| Compound | System | Theory | Remark | Reaction energy (electronic) [eV] | Free energy of reaction, ΔG_r, at 200 °C and a partial pressure of 1 bar for each gas [eV] | Free energy of reaction, ΔG_r, at 300 °C and a partial pressure of 1 bar for each gas [eV] | Free energy of reaction, ΔG_r, at 400 °C and a partial pressure of 1 bar for each gas [eV] |
|---|---|---|---|---|---|---|---|
| reaction MoOF4(g) + 5/3 CH3CH(CH3)OH(g) → Mo(s) + 3/2 CH3C(CH3)O(g) + 1/2 CO2(g) + 1/6 H2O(g) + 4 HF(g) | - | RPBE//rev-vdW-DF2 | this method missed its lab check, putting depositions too far uphill | 2.72 | 0.10 | -0.40 | -0.91 |
| reaction Cu(acac)2(g) + CH3CH2OH(g) → Cu(s) + 2 Hacac(g) + CH3CHO(g) | Hacac: acetylacetone (enol), acac: acetylacetonate | RPBE//rev-vdW-DF2 | this method missed its lab check, putting depositions too far uphill | -0.41 | -1.36 | -1.53 | -1.69 |
| reaction Pt(acac)2(g) + 2 Al(CH3)3(g) → Pt(s) + 2 Al(acac)(CH3)2(g) + 1/2 C2H4(g) + CH4(g) | acac: acetylacetonate | rev-vdW-DF2 | this method missed its lab check, putting depositions too far uphill | -5.75 | -5.77 | -5.78 | -5.79 |
| reaction Co(Me-amd)2(g) + 7 CH3CH(CH3)OH(g) → Co(s) + 7 CH3C(CH3)O(g) + 2 N2(g) + 8 CH4(g) | Me-amd: N,N'-dimethylacetamidinate | RPBE//rev-vdW-DF2 | this method missed its lab check, putting depositions too far uphill | -4.90 | -12.38 | -13.72 | -15.04 |
| reaction 5 Mo(N(CH3)2)4(g) + 3/2 Si2H6(g) → Mo5Si3(s) + 29/2 HN(CH3)2(g) + 11/2 CH3NCH2(g) | - | rev-vdW-DF2 | this method missed its lab check, putting depositions too far uphill | -5.31 | -14.76 | -16.77 | -18.76 |
| the reaction NiCp2(g) + 20 H2O(g) → Ni(s) + 10 CO2(g) + 25 H2(g) | - | RPBE//rev-vdW-DF2 | this method missed its lab check, putting depositions too far uphill | 6.24 | -4.91 | -6.34 | -7.83 |
| reaction 2 Ni(EtCp)2(g) + 9/2 [AlH(CH3)2]2(g) → Ni2Al3(s) + 6 Al(CH3)3(g) + 4 cyclo[C(CHCH3)CHCHCHCH](g) + 13/2 H2(g) | - | RPBE//rev-vdW-DF2 | this method missed its lab check, putting depositions too far uphill | 1.55 | -6.11 | -7.51 | -8.91 |
| the reaction TiI4(g) + 3/2 Si3H8(g) → TiSi2(s) + SiI4(g) + 3 H2(g) + 3/2 SiH4(g) | - | r2SCAN+rVV10//rev-vdW-DF2 | this method missed its lab check, putting depositions too far uphill | -0.30 | -1.64 | -1.88 | -2.12 |
| reaction Ni(iPr-amd)2(g) + 2 SiH4(g) → NiSi2(s) + 2 CH3CH(CH3)NCHCH3(g) + 2 CH3CN(g) + C2H2(g) + 6 H2(g) | iPr-amd: N,N'-diisopropylacetamidinate | r2SCAN+rVV10//rev-vdW-DF2 | this method missed its lab check, putting depositions too far uphill | 4.55 | -1.95 | -3.10 | -4.27 |
| reaction 1/3 AlH3(N(CH3)3)(g) + 1/2 [RhCl(CO)2]2(g) → Rh(s) + 1/3 AlCl3(g) + 1/3 N(CH3)3(g) + 2 CO(g) + 1/2 H2(g) | - | optB88-vdW//rev-vdW-DF2 | this method missed its lab check, putting depositions too far uphill | 0.67 | -0.99 | -1.30 | -1.61 |
| reaction Ru(acac)3(g) + 1/2 H2(g) → Ru(s) + Hacac(g) + 2 CH2CO(g) + 5/2 C2H4(g) + CO2(g) | Hacac: acetylacetone (enol), acac: acetylacetonate | RPBE//rev-vdW-DF2 | this method missed its lab check, putting depositions too far uphill | 2.13 | -2.28 | -3.12 | -3.94 |
| reaction Zr(CH3O)(MeCp)2(CH3)(g) + 2/3 Si3H8(g) → ZrSi2(s) + MeCpH(g) + cyclo[C(CH2)CHCHCHCH](g) + 1/2 C2H4(g) + HCHO(g) + 11/3 H2(g) | MeCpH: 1-methylcyclopentadiene | RPBE//rev-vdW-DF2 | this method missed its lab check, putting depositions too far uphill | 3.56 | -0.25 | -0.93 | -1.62 |
| reaction Ir(C2H4)2Cp(g) + 9/16 N2H4(g) → Ir(s) + 7/8 CpH(g) + 7/4 C2H4(g) + 9/8 HCN(g) + 15/16 H2(g) | - | optB88-vdW//rev-vdW-DF2 | this method missed its lab check, putting depositions too far uphill | 0.95 | -1.72 | -2.19 | -2.66 |
| conversion of one W(CO)6(g) with 12 H2(g) to W(s), releasing 3 C2H4(g) and 6 H2O(g) | - | r2SCAN+rVV10//rev-vdW-DF2 | this method missed its lab check, putting depositions too far uphill | -5.49 | -1.73 | -1.36 | -0.95 |